Crystal  Space group  Case  Functional  Remark  Result
SrCaIr4Ge4  Cmmm  +1.5% biaxial strain in the (001) plane  BEEF-vdW  -  electronic DOS in a window of about ±0.2 eV centered on the Fermi energy 0.281 states/eV per atom; elastic strain energy 5.270 meV/atom; mean in-plane stress (negative in compression) 2.996 GPa
WMo2Pt  Ama2  on the lattice of TiMo2Pt  DFT-PBEsol  -  electronic DOS in a window of about ±0.2 eV centered on the Fermi energy 0.915 states/eV per atom
ZrTaSnSe6  P3m1  -  vdW-DF2  -  electronic DOS in a window of about ±0.2 eV centered on the Fermi energy 0.366 states/eV per atom
Nb2TaMo4  R3m  -  MS-PBEl  -  electronic DOS in a window of about ±0.2 eV centered on the Fermi energy 0.508 states/eV per atom
LaMnAs  P4/nmm  -  HSE06+D3(BJ)  -  electronic DOS in a window of about ±0.2 eV centered on the Fermi energy 0.438 states/eV per atom; spin polarisation of the electronic states near the Fermi level 7.66 %; maximum local spin moment 4.157 μB
HfNi2Si2  I4/mmm  on the lattice of TiNi2Si2  LDA (VWN)  -  electronic DOS in a window of about ±0.2 eV centered on the Fermi energy 0.627 states/eV per atom
Hg2Pd3  C2/m  -  DFT-PBEsol  -  electronic DOS in a window of about ±0.2 eV centered on the Fermi energy 0.412 states/eV per atom; GH 37.10 GPa; polycrystalline Young's modulus (Hill) 103.0 GPa; Voigt-Reuss-Hill Poisson ratio ν_VRH 0.389; longitudinal acoustic velocity (polycrystalline average) 3.746 km/s; transverse sound velocity vt of the polycrystalline aggregate 1.597 km/s
rhombohedral Bi  R-3m  -1.6% biaxial strain in the (11-20) plane  mBEEF  -  electronic DOS in a window of about ±0.2 eV centered on the Fermi energy 0.074 states/eV per atom; elastic strain energy 3.868 meV/atom; mean in-plane stress (negative in compression) -1.129 GPa
RbF2  I4/mmm  +3% uniaxial strain along [100]  hybrid DFT (HSE06)  -  electronic DOS in a window of about ±0.2 eV centered on the Fermi energy 1.251 states/eV per atom; average Fermi velocity 1.420 10⁵ m/s
TaW3CN3  Pmm2  on the lattice of VW3CN3  DFT-PBEsol  -  electronic DOS in a window of about ±0.2 eV centered on the Fermi energy 0.346 states/eV per atom
Ru2Al3  I4/mmm  -  hybrid DFT (HSE06)  -  electronic DOS in a window of about ±0.2 eV centered on the Fermi energy 0.183 states/eV per atom
TaIr2B4  Immm  -  DFT-PBEsol  -  electronic DOS in a window of about ±0.2 eV centered on the Fermi energy 0.183 states/eV per atom; GH 157.9 GPa; polycrystalline Young's modulus (Hill) 409.8 GPa; Voigt-Reuss-Hill Poisson ratio ν_VRH 0.298; longitudinal acoustic velocity (polycrystalline average) 6.041 km/s; transverse sound velocity vt of the polycrystalline aggregate 3.242 km/s
CuZn2Ga  P63/mmc  -  r²SCAN+SOC  -  electronic DOS in a window of about ±0.2 eV centered on the Fermi energy 0.267 states/eV per atom
NiInBi  P63mc  -  hybrid DFT (HSE06)  -  electronic DOS in a window of about ±0.2 eV centered on the Fermi energy 0.427 states/eV per atom; GH 24.98 GPa; polycrystalline Young's modulus (Hill) 66.87 GPa; single-crystal elastic constant C11 103.3 GPa; single-crystal elastic constant C12 63.69 GPa; single-crystal elastic constant C13 46.07 GPa
Y2PdCuAl4  Amm2  -  N12  -  electronic DOS in a window of about ±0.2 eV centered on the Fermi energy 0.310 states/eV per atom
CaRh2GaSi  I4mm  at 15 GPa  DFT-PBEsol  -  electronic DOS in a window of about ±0.2 eV centered on the Fermi energy 0.398 states/eV per atom
Ta2ZrTiN4  Cmmm  -  r²SCAN-L  doubtful: the k-mesh, or the interpolation on it, may be too coarse  electronic DOS in a window of about ±0.2 eV centered on the Fermi energy 0.399 states/eV per atom
Ca2CuAl3  R-3m  -  r²SCAN+SOC  -  electronic DOS in a window of about ±0.2 eV centered on the Fermi energy 0.451 states/eV per atom
FeCo4Mn  P6/mmm  +2.4% uniaxial strain along [0001], other dimensions held  PBEsol+SOC  doubtful  electronic DOS in a window of about ±0.2 eV centered on the Fermi energy 0.984 states/eV per atom; maximum local spin moment 2.963 μB; maximum absolute site-resolved orbital moment m_orb 0.047 μB
NbAs2  P6422  -  DFT (r2SCAN)  -  electronic DOS in a window of about ±0.2 eV centered on the Fermi energy 0.528 states/eV per atom
ZnAlB4  Immm  -  hybrid DFT (HSE06)  -  electronic DOS in a window of about ±0.2 eV centered on the Fermi energy 0.105 states/eV per atom
YScTe  P4/nmm  -  SOGGA  doubtful: the average over energy may be far from the value at the Fermi level itself, and can even change the other way  electronic DOS in a window of about ±0.2 eV centered on the Fermi energy 0.896 states/eV per atom
NbVB8  C2/m  at 3 GPa  HISS  -  electronic DOS in a window of about ±0.2 eV centered on the Fermi energy 0.247 states/eV per atom
Mo2Pb3Sb  Fmm2  -  rSCAN  -  electronic DOS in a window of about ±0.2 eV centered on the Fermi energy 0.558 states/eV per atom